SnClI (Pnma), +1% uniaxial strain along [010], other dimensions held; rev-vdW-DF2; energy relative to the unstrained cell: 0.249 meV/atom; uniaxial stress, positive in tension: 0.375 GPa
Hg2Be3Se3Te2 (Cm), +2% uniaxial strain along [010]; DFT (PBEsol); energy relative to the unstrained cell: 1.891 meV/atom; uniaxial stress, positive in tension: 1.306 GPa